| crystal | case | theory | remark | net atomic charge on the attacked Mg (Bader) [e] | leaving O Bader charge [e] |
|---|---|---|---|---|---|
| MgSiO$_{3}$ with an amorphous structure | reaction Mg-O + HCl → Mg-Cl + H-O of one molecule with one Mg-O bond, at one 2.35 Å bond picked as typical, with the attacked Mg bonded to 6 O, and the leaving O to 1 Si and 3 Mg at angles of 79°, 113° and 126° to the bond, before the molecule comes | r²SCAN+rVV10 | a learned potential made the glass | 1.70 | -1.65 |